First-principles data

DFT-r2SCAN gives TaFeIr2 [P4/mmm] an unscreened plasma frequency of 4.21 eV, a r.m.s. Fermi speed of 5.13 ×10⁵ m/s, a ρλ of 15.0 ×10⁻¹⁶ Ω m², a lowest Drude plasma frequency of 3.60 eV, a plasma frequency along the direction where it is highest of 5.23 eV and a product of bulk resistivity and mean free path (ρ0λ) along the optimal axis of 9.43 ×10⁻¹⁶ Ω m².
r2SCAN+rVV10 gives BiIn3Te4 [Immm] an unscreened plasma frequency of 4.97 eV, a r.m.s. Fermi speed of 7.24 ×10⁵ m/s, a ρλ of 15.6 ×10⁻¹⁶ Ω m², a lowest Drude plasma frequency of 4.77 eV, a plasma frequency along the direction where it is highest of 5.18 eV and a product of bulk resistivity and mean free path (ρ0λ) along the optimal axis of 14.7 ×10⁻¹⁶ Ω m².
DFT-r2SCAN predicts that Sr2Au6InAl [C2/m] has an unscreened plasma frequency of 4.01 eV, a r.m.s. Fermi speed of 5.92 ×10⁵ m/s, a ρλ of 19.8 ×10⁻¹⁶ Ω m², a lowest Drude plasma frequency of 3.07 eV, a plasma frequency along the direction where it is highest of 4.60 eV and a product of bulk resistivity and mean free path (ρ0λ) along the optimal axis of 15.4 ×10⁻¹⁶ Ω m².
DFT-r2SCAN gives MnPt6Sn [P4/mmm] an unscreened plasma frequency of 4.46 eV, a r.m.s. Fermi speed of 4.07 ×10⁵ m/s, a ρλ of 11.1 ×10⁻¹⁶ Ω m², a lowest Drude plasma frequency of 4.32 eV, a plasma frequency along the direction where it is highest of 4.53 eV and a product of bulk resistivity and mean free path (ρ0λ) along the optimal axis of 11.0 ×10⁻¹⁶ Ω m².
DFT-r2SCAN gives EuPd2Al3 [P6/mmm] an unscreened plasma frequency of 3.87 eV, a r.m.s. Fermi speed of 3.87 ×10⁵ m/s, a ρλ of 15.8 ×10⁻¹⁶ Ω m², a lowest Drude plasma frequency of 3.47 eV, a plasma frequency along the direction where it is highest of 4.56 eV and a product of bulk resistivity and mean free path (ρ0λ) along the optimal axis of 12.2 ×10⁻¹⁶ Ω m².
DFT-r2SCAN predicts that ZrNbAl6 [P4/mmm] has an unscreened plasma frequency of 2.92 eV, a r.m.s. Fermi speed of 4.98 ×10⁵ m/s, a ρλ of 30.6 ×10⁻¹⁶ Ω m², a lowest Drude plasma frequency of 2.52 eV, a plasma frequency along the direction where it is highest of 3.10 eV and a product of bulk resistivity and mean free path (ρ0λ) along the optimal axis of 27.6 ×10⁻¹⁶ Ω m².
DFT-r2SCAN predicts that CsCl-type YbPd has an unscreened plasma frequency of 3.28 eV, a r.m.s. Fermi speed of 1.61 ×10⁵ m/s and a ρλ of 15.3 ×10⁻¹⁶ Ω m².
DFT-r2SCAN predicts that Sc2IrAg [Fm-3m] has an unscreened plasma frequency of 4.62 eV, a r.m.s. Fermi speed of 5.28 ×10⁵ m/s and a ρλ of 12.7 ×10⁻¹⁶ Ω m².
DFT-r2SCAN gives BaIn [Cmmm] an unscreened plasma frequency of 3.59 eV, a r.m.s. Fermi speed of 5.65 ×10⁵ m/s, a ρλ of 22.7 ×10⁻¹⁶ Ω m², a lowest Drude plasma frequency of 2.17 eV, a plasma frequency along the direction where it is highest of 4.61 eV and a product of bulk resistivity and mean free path (ρ0λ) along the optimal axis of 14.7 ×10⁻¹⁶ Ω m².
DFT-r2SCAN gives Sr2Pt3GaSi4 [P-4m2] an unscreened plasma frequency of 5.13 eV, a r.m.s. Fermi speed of 7.48 ×10⁵ m/s, a ρλ of 14.3 ×10⁻¹⁶ Ω m², a lowest Drude plasma frequency of 3.23 eV, a plasma frequency along the direction where it is highest of 5.86 eV and a product of bulk resistivity and mean free path (ρ0λ) along the optimal axis of 11.2 ×10⁻¹⁶ Ω m².
r2SCAN+rVV10 predicts that La2BiTe [R-3m] has an unscreened plasma frequency of 3.71 eV, a r.m.s. Fermi speed of 6.42 ×10⁵ m/s, a ρλ of 23.5 ×10⁻¹⁶ Ω m², a lowest Drude plasma frequency of 3.59 eV, a plasma frequency along the direction where it is highest of 3.96 eV and a product of bulk resistivity and mean free path (ρ0λ) along the optimal axis of 20.8 ×10⁻¹⁶ Ω m².
r2SCAN+rVV10 predicts that LaMgSnBi [Pmmm] has an unscreened plasma frequency of 6.57 eV, a r.m.s. Fermi speed of 9.32 ×10⁵ m/s, a ρλ of 11.2 ×10⁻¹⁶ Ω m², a lowest Drude plasma frequency of 5.59 eV, a plasma frequency along the direction where it is highest of 7.07 eV and a product of bulk resistivity and mean free path (ρ0λ) along the optimal axis of 10.1 ×10⁻¹⁶ Ω m².
DFT-r2SCAN gives Sr3ScNb2O9 [P-3m1] an unscreened plasma frequency of 2.86 eV, a r.m.s. Fermi speed of 4.33 ×10⁵ m/s, a ρλ of 26.1 ×10⁻¹⁶ Ω m², a lowest Drude plasma frequency of 2.75 eV, a plasma frequency along the direction where it is highest of 2.92 eV and a product of bulk resistivity and mean free path (ρ0λ) along the optimal axis of 25.6 ×10⁻¹⁶ Ω m².
DFT-r2SCAN gives ordered Y3In0.5Al0.5 [P4/mmm] an unscreened plasma frequency of 2.59 eV, a r.m.s. Fermi speed of 3.28 ×10⁵ m/s, a ρλ of 26.5 ×10⁻¹⁶ Ω m², a lowest Drude plasma frequency of 2.58 eV, a plasma frequency along the direction where it is highest of 2.60 eV and a product of bulk resistivity and mean free path (ρ0λ) along the optimal axis of 26.0 ×10⁻¹⁶ Ω m².
DFT-r2SCAN gives MnRh2Cu [P4/mmm] an unscreened plasma frequency of 5.76 eV, a r.m.s. Fermi speed of 3.91 ×10⁵ m/s, a ρλ of 6.64 ×10⁻¹⁶ Ω m², a lowest Drude plasma frequency of 5.07 eV, a plasma frequency along the direction where it is highest of 6.08 eV and a product of bulk resistivity and mean free path (ρ0λ) along the optimal axis of 6.01 ×10⁻¹⁶ Ω m².
r2SCAN+rVV10 predicts that NiIr3Sb12 [R-3] has an unscreened plasma frequency of 1.82 eV, a r.m.s. Fermi speed of 3.40 ×10⁵ m/s, a ρλ of 53.3 ×10⁻¹⁶ Ω m², a lowest Drude plasma frequency of 1.53 eV, a plasma frequency along the direction where it is highest of 1.96 eV and a product of bulk resistivity and mean free path (ρ0λ) along the optimal axis of 46.8 ×10⁻¹⁶ Ω m².